First-principles data

amorphous In-Zn oxide (In:Zn = 1:3), O atom (bonded to 1 In and 3 Zn; 3.05 Å from the defect) (the higher in coupling of 2 such) at an O vacancy (charge 0; the missing O was bonded to 1 In and 3 Zn; nearest metals Zn at 1.4 Å, Zn at 1.8 Å, In at 2.0 Å, Zn at 2.5 Å and Zn at 3.1 Å); HSE06 on r²SCAN geometries (remark: such values missed their lab check; a learned potential made the glass; the structure isn't a minimum in HSE06); ¹⁷O C_Q: 2.08 MHz
InGaZnO₄ in a low-density amorphous state at 4.75 g/cm³, O atom (bonded to 1 In, 1 Ga and 1 Zn; to 1 In and 2 Ga without the defect; 1.46 Å from the defect) at interstitial H (charge +1; as a hydroxyl; nearest metals Ga at 2.2 Å, Zn at 2.3 Å, Zn at 2.4 Å, In at 3.1 Å and Ga at 3.1 Å); HSE06 on r²SCAN geometries (remark: such values missed their lab check; a learned potential made the glass; includes a lasting rearrangement of the glass; the sign means little, as η is near 1); ¹⁷O C_Q: 2.72 MHz
amorphous indium zinc oxide with an atomic In:Zn ratio of 5:1, O atom (bonded to 3 In; 2.81 Å from the defect) at interstitial H (charge +1; as a hydroxyl; nearest metals Zn at 2.6 Å, In at 2.7 Å, Zn at 2.8 Å, In at 2.9 Å and In at 3.2 Å); r²SCAN (remark: such values missed their lab check; a learned potential made the glass); ¹⁷O C_Q: 4.75 MHz; quadrupolar asymmetry: 0.24
a-In–Ga–Zn–O with cation ratio In:Ga:Zn = 2:2:1, O atom (bonded to 1 In, 2 Ga and 1 Zn; 2.87 Å from the defect) at interstitial H (charge +1; as a hydroxyl; nearest metals In at 2.3 Å, In at 2.6 Å, In at 2.7 Å, In at 2.7 Å and Ga at 3.0 Å); r²SCAN (remark: such values missed their lab check; a learned potential made the glass; includes a lasting rearrangement of the glass); ¹⁷O C_Q: 2.26 MHz; quadrupolar asymmetry: 0.49
a-In–Ga–Zn–O with cation ratio In:Ga:Zn = 4:2:3, O atom (bonded to 1 In, 1 Ga and 1 Zn; 3.95 Å from the defect) at an O vacancy (charge 0; the missing O was bonded to 3 In and 1 Zn; nearest metals Zn at 1.8 Å, In at 2.1 Å, In at 2.6 Å, In at 2.7 Å and Ga at 3.1 Å); HSE06 on r²SCAN geometries (remark: such values missed their lab check; a learned potential made the glass); ¹⁷O C_Q: 4.62 MHz
a-In–Ga–Zn–O with cation ratio In:Ga:Zn = 10:1:1, O atom (bonded to 2 In, 1 Ga and 1 Zn; 2.52 Å from the defect) at interstitial H (charge -1; as a hydroxyl; nearest metals Zn at 2.3 Å, Ga at 2.4 Å, In at 2.6 Å, In at 2.6 Å and In at 2.9 Å); LAK on r²SCAN geometries (remark: such values missed their lab check; a learned potential made the glass; it may ionize in a larger cell; metals trap two of the electrons, and in HSE06 such forms are almost never as stable as charge +1; includes a lasting rearrangement of the glass); ¹⁷O C_Q: 3.35 MHz
a-In–Ga–Zn–O with cation ratio In:Ga:Zn = 1:1:4, O atom (bonded to 1 Ga and 2 Zn; to 1 In, 1 Ga and 2 Zn without the defect; 3.85 Å from the defect) at an O vacancy holding two H (charge +2; as one H on metal and a hydroxyl; the missing O was bonded to 4 Zn; nearest metals Zn at 2.0 Å, Zn at 2.3 Å, Zn at 2.3 Å, Zn at 2.3 Å and Zn at 3.5 Å); HSE06 on r²SCAN geometries (remark: such values missed their lab check; a learned potential made the glass); ¹⁷O C_Q: 2.28 MHz
a-In–Ga–Zn–O with cation ratio In:Ga:Zn = 3:1:2, O atom (bonded to 1 Ga and 3 Zn at 1.86 to 2.02 Å), pristine, quenched model 5; LAK on r²SCAN geometries (remark: such values missed their lab check; a learned potential made the glass); ¹⁷O C_Q: -2.14 MHz
amorphous indium gallium oxide with an atomic In:Ga ratio of 1:1, O atom (bonded to 2 In and 1 Ga at 1.82 to 2.15 Å) (the lower in coupling of 2 such), pristine, quenched model 1; HSE06 on r²SCAN geometries (remark: such values missed their lab check; a learned potential made the glass); ¹⁷O C_Q: 5.24 MHz
amorphous In-Ga oxide (In:Ga = 1:5), O atom (bonded to 3 Ga at 1.82 to 2.01 Å), defect-free, quenched sample 2; r²SCAN with semicore states (remark: such values missed their lab check; a learned potential made the glass; the sign means little, as η is near 1); ¹⁷O C_Q: 4.40 MHz
Ga₂O₃ in the amorphous phase, O atom (bonded to 3 Ga; 3.41 Å from the defect) at interstitial H (charge -1; as H on metal; nearest metals Ga at 1.6 Å, Ga at 2.2 Å, Ga at 2.5 Å, Ga at 2.6 Å and Ga at 3.2 Å); r²SCAN (remark: such values missed their lab check; a learned potential made the glass; usually not the lowest form at this charge; includes a lasting rearrangement of the glass); ¹⁷O C_Q: 5.66 MHz; quadrupolar asymmetry: 0.55
a-In–Ga–Zn–O with cation ratio In:Ga:Zn = 4:1:1, O atom (bonded to 2 In and 1 Ga; 3.62 Å from the defect) at interstitial H (charge -1; as H on metal; nearest metals Zn at 1.8 Å, In at 1.8 Å, In at 2.8 Å, Ga at 2.9 Å and In at 3.0 Å); LAK on r²SCAN geometries (remark: such values missed their lab check; a learned potential made the glass; usually not the lowest form at this charge); ¹⁷O C_Q: 4.66 MHz
a-In–Ga–Zn–O with cation ratio In:Ga:Zn = 1:3:6, O atom (neighbours Ga at 1.85 Å (which has 4 O), Zn at 2.00 Å (4 O), Zn at 2.03 Å (3 O), In at 2.32 Å (5 O); 2.37 Å from the defect) at an O vacancy holding one H (charge -1; as H on metal; the missing O was bonded to 2 Ga and 2 Zn; nearest metals Ga at 1.8 Å, Ga at 2.2 Å, Zn at 2.4 Å, Zn at 2.6 Å and Zn at 2.9 Å); r²SCAN (remark: such values missed their lab check; a learned potential made the glass; metals trap two of the electrons, and in HSE06 such forms are almost never as stable as charge +1); ¹⁷O C_Q: -3.53 MHz; quadrupolar asymmetry: 0.46
amorphous indium gallium oxide with an atomic In:Ga ratio of 1:2, O atom (bonded to 3 Ga; 2.82 Å from the defect) at an O vacancy holding one H (charge +1; as H on metal; the missing O was bonded to 1 In and 2 Ga; nearest metals Ga at 1.9 Å, Ga at 2.0 Å, In at 2.3 Å, In at 3.3 Å and Ga at 3.5 Å); r²SCAN (remark: such values missed their lab check; a learned potential made the glass); ¹⁷O C_Q: 6.18 MHz; quadrupolar asymmetry: 0.16
a-In–Ga–Zn–O with cation ratio In:Ga:Zn = 5:1:6, O atom (bonded to 2 In and 3 Zn; 3.75 Å from the defect) at interstitial H (charge -1; as a hydroxyl; nearest metals Zn at 2.1 Å, In at 2.4 Å, Zn at 2.5 Å, Zn at 2.6 Å and Zn at 2.9 Å); r²SCAN (remark: such values missed their lab check; a learned potential made the glass; the structure isn't a minimum in HSE06; it may ionize in a larger cell; metals trap two of the electrons, and in HSE06 such forms are almost never as stable as charge +1; includes a lasting rearrangement of the glass); ¹⁷O C_Q: -1.14 MHz; quadrupolar asymmetry: 0.26
a-In–Ga–Zn–O with cation ratio In:Ga:Zn = 3:1:1, O atom (bonded to 4 In at 2.09 to 2.48 Å), pristine, quenched model 4; LAK on r²SCAN geometries (remark: such values missed their lab check; a learned potential made the glass); ¹⁷O C_Q: -2.59 MHz